| Formula | Space group | Method | Result |
|---|---|---|---|
| BiGdO₃ | Cm, monoclinic | DFT-PBEsol | average distance from O to its 3 nearest neighbors 2.248 Å |
| O₂Se₃TeZr₃ | Cm, monoclinic | r2SCAN+D3(BJ) | average distance from O to its 3 nearest neighbors 2.136 Å |
| IrCuO3 | C2/m | DFT (r2SCAN) | average distance from O to its 3 nearest neighbors 1.980 Å |
| Bi₂Gd₂O₃S₃ | Cm, monoclinic | DFT-PBEsol | average distance from O to its 3 nearest neighbors 2.208 Å; average distance from S to its 3 nearest neighbors 2.759 Å |
| Li₂Na₂O₂S₂Zr | C2/m, monoclinic | hybrid DFT (HSE06) | average distance from O to its 3 nearest neighbors 2.083 Å; average distance from S to its 3 nearest neighbors 2.317 Å |